DFT results

* polar orthorhombic (Pca21) ZrO2 with Si on 3.12% of the cation sites and uncompensated vacancies on 1.56% of the O sites, stress-free, one quasi-random Zr31SiO63 cell: DFT (PBEsol) (remark: not checked against measurements) ⟨ε^S⟩, static relative permittivity 26.7, ε∞ (mean) 5.89, clamped static relative permittivity along a (long axis) 22.8, static dielectric tensor component ε22 at constant strain 29.2, εc at fixed strain (static, polar axis) 28.2